1. tetragonal PdAl4Si in I4_1/amd, No. 141: DFT-PBEsol bulk modulus 99 GPa
2. orthorhombic Ti4Mn2Rh4Au2Al3Ga in Fmm2, No. 42: PET-OMat-S (machine-learned potential) bulk modulus 173 GPa
3. tetragonal Li4Sr4Bi3Sb in I4mm, No. 107: DFT-PBEsol bulk modulus 33 GPa
4. Sr2Pt3Zn6 in P-62m: PET-OMat-S (machine-learned potential) bulk modulus 59 GPa
5. tetragonal Ti2WGe2 in P4/mbm, No. 127: DFT-PBEsol bulk modulus 180 GPa
6. trigonal Ba2SrS3 in P-3m1, No. 164: PET-MAD-S 1.6 (machine-learned potential) bulk modulus 47 GPa
7. tetragonal Ca2PdPtIn12 in I4/mmm, No. 139: PET-OMat-S (machine-learned potential) bulk modulus 44 GPa
8. monoclinic Sc8FeCu2 in C2/m, No. 12: MACE-MPA-0 (machine-learned potential) bulk modulus 72 GPa